G0W0 with spin-orbit coupling run on AsSe2 (space group P-1) finished: calculated band gap = 1.73 eV
r2SCAN+rVV10 run on AgBiRuO4 (space group P21) finished: calculated band gap = 0.00 eV